First-principles data

Within scalar-relativistic r2SCAN, an isolated P⁰–Sr⁰ atom pair (lowest-energy electronic state found) is found to have a highest occupied orbital energy (1.1 Å apart) of -1.94 eV, a highest occupied orbital energy (1.2 Å apart) of -2.84 eV, a highest occupied orbital energy (1.3 Å apart) of -2.88 eV, a highest occupied orbital energy (1.4 Å apart) of -2.94 eV, a highest occupied orbital energy (1.5 Å apart) of -3.01 eV and a highest occupied orbital energy (1.6 Å apart) of -2.88 eV.

Within HSE06 ΔSCF on r2SCAN+rVV10 geometries, a C atom (in C5H6HfO; bonded to H, 2 C and Hf; one of 5 alike) of the adsorbed product of the step (O)2Hf(C5H5)(NMe2)* + H2O → (O)2Hf(C5H5)(OH)* + HNMe2 (earlier: HfCp(NMe2)3 binds at O-H and loses NMe2 as HNMe2, then the grafted group loses NMe2 as HNMe2 to another O-H) on OH-terminated m-HfO2(-111) (terminal OH: 2.3 nm⁻², bridging OH: 2.3 nm⁻²) (surface coverage 0.76 nm⁻²) (remark: its lab check passed, but had no case like this; the product may have lower forms) is found to have a core-level C 1s binding energy (from the vacuum level of the adsorbate-free surface, calibrated to one measured line) of 289.85 eV.

Within rev-vdW-DF2//r2SCAN+rVV10, the reaction C4H4N* + H2O → pyrrole + OH* at a full inhibitor layer of pyrrole (bound by pyrrole → C4H4N* + ½ H2; 4.0 per nm²) on clean Cu(111) (surface cell area 1.48 nm²) (remark: r2SCAN+rVV10 missed its lab check on layers' densities and losses) is found to have a transition-state energy (relative to the separated reactants) of -0.13 eV, a reaction energy (from the separated reactants to the adsorbed products) of -0.33 eV and a reaction energy (from the separated reactants to the separated products, with the surface annealed) of 0.42 eV.

The reaction O-Hf(MeCp)2(OMe)* + NH3 → O-Hf(MeCp)2(NH2)* + MeOH (co-reactant's ligand exchange; following O-H* + Hf(MeCp)2Me(OMe) → O-Hf(MeCp)2(OMe)* + CH4; the grafted Hf is bonded to one O of the surface) on α-cristobalite SiO2(101) with 4.9 single silanols per nm² (1.63 nm² cell) was studied in HSE06-D3(BJ)//r2SCAN+rVV10 (remark: r2SCAN+rVV10 missed its lab check on barriers; a higher saddle may lie on the way; a lower path may exist), where its activation barrier (from the adsorbed state) equals 1.47 eV, its transition-state energy (relative to the separated reactants) equals 0.97 eV and its reverse barrier (from an intermediate) equals 1.03 eV.

Within r2SCAN+rVV10, monoclinic (P21/c) Hf0.5Zr0.5O2 with Sn on 6.25% of the cation sites (stress-free, one quasi-random Hf15Zr15Sn2O64 cell) is found to have a monoclinic angle of 99.0 degrees and a volume per cation site of 34.65 Å³.

A surface Ru atom (bonded to 2 H and 9 Ru, and to Cl of the adsorbate; level with the adsorbate-free surface's top heavy atom) beside reacted ClF3 (split into ClF2 (on Ru) and F (on Ru)) on H/Ru(0001) (1 ML, fcc hollow) (surface coverage 0.99 nm⁻²) was studied in RPBE ΔSCF on r2SCAN+rVV10 geometries (remark: its lab check passed, but had no case like this; other products may be lower), where its core-level Ru 3d5/2 binding energy (from the Fermi level, calibrated to one measured line) equals 279.83 eV and its core-level Ru 3d5/2 binding-energy shift (relative to the substrate's own line) equals -0.16 eV.

Within PBEsol on r2SCAN geometries, an La atom dissolved interstitially in amorphous Ta50Si20N30 (relaxed from the largest voids, site-averaged) (remark: not checked against measurements; a learned potential made the glass) is found to have a solution energy (against bulk La) of 0.51 eV.

the gas-phase dissociative ionization e⁻ + ZnMe(NiPr2) → Zn(NiPr2) + CH3⁺ + 2 e⁻ was studied in B2GP-PLYP-D3(BJ)//ωB97X-D3(BJ) (remark: not checked against measurements), where its thermochemical threshold energy at 0 K equals 12.98 eV.

Within HSE06 on r2SCAN geometries, an H atom (neighbours Zn at 1.70 Å (which has 3 O), Zn at 1.73 Å (3 O); nearest O at 2.63 and 2.65 Å) with the most spin in its sphere at interstitial H (charge 0; as H on metal; nearest metals Zn at 1.7 Å, Zn at 1.7 Å, Ga at 3.1 Å, Ga at 3.2 Å and Zn at 3.4 Å) in a-InGaZnO4 (remark: a learned potential made the glass; the structure isn't a minimum in HSE06; this form is never the stable one in HSE06) is found to have an isotropic ¹H hyperfine coupling of 597 MHz, a principal ¹H hyperfine value (smallest in size) of 595 MHz, a principal ¹H hyperfine value (middle in size) of 597 MHz and a principal ¹H hyperfine value (largest in size) of 598 MHz.

An In atom (neighbours O at 2.10, 2.12, 2.20, 2.21, 2.24 and 2.35 Å; nearest metal In at 3.14 Å; 2.74 Å from the defect) at interstitial H (charge +1; as a hydroxyl; nearest metals In at 2.5 Å, Ga at 2.7 Å, In at 2.7 Å, In at 2.9 Å and Ga at 2.9 Å) in amorphous In-Ga-Zn oxide (In:Ga:Zn = 2:1:2) was studied in LAK ΔSCF on r2SCAN geometries (remark: not checked against measurements; a learned potential made the glass; without the cell's charged background, about 0.2 eV higher per unit of positive charge), where its core-level In 3d binding-energy shift (relative to its element's mean in the defect-free film) equals 0.25 eV.

Within rev-vdW-DF2, cyclo-CH2CH2CH2CH2CH2CH adsorbed on Mo(321) is found to have a shortest bond from adsorbate C to surface Mo of 2.25 Å, a shortest bond from adsorbate H to surface Mo of 2.05 Å, a longest C-C bond length within the adsorbate of 1.54 Å and a C-H bond length within the adsorbate of 1.17 Å.

hexagonal Ni3N (#182) (cell and coordinates from the r²SCAN meta-GGA) was studied in PBEsol + Boltzmann transport with a constant mean free path (remark: the same calculation in r2SCAN missed its lab check; so anisotropic that a polycrystal's value can lie far from the mean), where its apparent carrier density from the size of the mean Hall coefficient at 295 K equals 2.35 ×10²² cm⁻³ and its Hall mobility at 295 K per nm of mean free path equals 1.83 cm²/(V s).

Within LC-ωPBE-D3(BJ)/SMD//B3LYP-D4 with no outer waters, the reaction of [Zn(H2O)6]²⁺ with C7H5O2⁻ in water to give [Zn(C7H5O2)(H2O)5]⁺ and H2O (ligand, in any protonation state: benzoate) (remark: the same calculation in ωB97M-V/SMD missed its lab check; the method's mean absolute error on like measurements is 8.8 log units) is found to have a log10 of the binding constant at 25 °C of 6.2.

A surface Ir atom (bonded to 9 Ir, and to I of the adsorbate; level with the adsorbate-free surface's top heavy atom; one of 3 alike) beside intact adsorbed HfI4 on clean Ir(111) (surface coverage 0.98 nm⁻²) was studied in PBEsol ΔSCF on r2SCAN+rVV10 geometries (remark: its lab check passed, but had no case like this; partly dissociated, with a bond stretched by over 18%; at best metastable, as a reacted form is lower), where its core-level Ir 4f7/2 binding energy (from the Fermi level, calibrated to one measured line) equals 60.42 eV and its core-level Ir 4f7/2 binding-energy shift (relative to the substrate's own line) equals -0.39 eV.

HfCl4 adsorbed on a full inhibitor layer of CF3COOH (bound by CF3COOH + NH2* → C2O2F3* + NH3; 3.4 per nm²) on a-Si3N4 surface bearing 4.3 NH2 groups and 4.3 NH groups per nm² (surface cell area 1.16 nm²) was studied in transition-state theory on r2SCAN+rVV10 (remark: not checked against measurements; one patch of a glass that a learned potential made; the slab has a lower form; with estimated vibrations), where its Arrhenius activation energy of molecular desorption (250 °C) equals 1.09 eV, its log10 of the prefactor of molecular desorption in s⁻¹ (250 °C) equals 18.8, its log10 of the rate constant of molecular desorption in s⁻¹ (150 °C) equals 5.8, its log10 of the rate constant of molecular desorption in s⁻¹ (250 °C) equals 8.3 and its log10 of the rate constant of molecular desorption in s⁻¹ (350 °C) equals 10.0.

Within HSE06 hybrid DFT, F on O's site in a stack of amorphous HfO2 between TiN(001) electrodes with 5.2 more O per nm² (9.5 Å from the electrode's outer plane at interface 1, in the amorphous HfO2, at a site bonded to 4 Hf, 8.6×10¹³ per cm²) (remark: one site in one model; includes a wider rearrangement of the stack; not checked against measurements) is found to have a formation energy at the electrode's Fermi level (against F2 molecules and O2 molecules) of -0.48 eV.